ordered K0.5Li0.5Ta0.5Nb0.5O3 [F-43m]; SevenNet-l3i5 (machine-learned potential) (remark: doubtful: the cell and its end members may not have kept one structure); mixing energy relative to K2TaNbO6 and Li2TaNbO6 in the Fm-3m structure: 4.552 meV atom⁻¹
Y2Sc2InN5 (1 1 0) surface [I4mm], 4.7 Å thick layer; GGA-PBEsol; E_surf: 1.01 J/m²
GaN, (110) slab, ≈8 Å thick, Ga → In substitution at the outermost Ga sites; WC; valence band maximum below the vacuum level: 4.54 eV
Mg2ClBr3 [P2/m]; PBE+D3(BJ) (remark: without LO-TO splitting); highest-frequency Γ mode without LO–TO splitting: 322 cm⁻¹
ordered Mg0.5Zn0.5GeO3 [R3]; GGA-PBEsol; cell parameter a: 4.969 angstrom; lattice parameter c: 13.83 angstrom
ordered W0.5Mo0.5Te2 [Pmmn], atomically thin sheet, 2 ML; rev-vdW-DF2; electron affinity χ: 3.97 eV
Hg2AsI [R3m], Ge(As) defect, 1 out of 7; GGA-PBEsol; density of states N(E) averaged over approximately EF ± 0.4 eV: 0.116 states/eV per atom
ordered Sb2Se0.5Te2.5 [P1], neutral V(Te) defect (site 5 of 5), 30-atom supercell; HSE06@PBE; calculated largest spacing between adjacent energy levels near the Fermi level: 0.680 eV; calculated gap between the highest occupied and lowest unoccupied levels: 0.680 eV